Calculated properties

Calculations on AlBi₇Ge₆O₂₄ in R3 with r²SCANh yield an energy of formation of -1.66 eV/atom. With RPBE, we obtain for the (111) surface of LaRu2B2 in Fddd an adsorption energy of C by RPBE of 2.10 eV.